1. Ga8BiAs7 in F-43m, start: HSE06: GW (G0W0 from HSE06) theoretical band-gap energy 0.69 eV